B19 TiPd (Pmma), (100)-plane biaxial strain: +1.2%
functional: r2SCAN
remark: without LO-TO splitting
highest zone-center phonon frequency: 241 cm⁻¹

orthorhombic CoAu2CuSn2 intermetallic (Immm), under uniaxial strain of +1.5% in the [100] direction, other dimensions fixed
functional: PBEsol
remark: not the ground state; without LO-TO splitting
highest zone-center phonon frequency: 192 cm⁻¹